First-principles data

Zr7CuLi13N14 (P3); r2SCAN meta-GGA; shear modulus: 123 GPa; Young's modulus: 288 GPa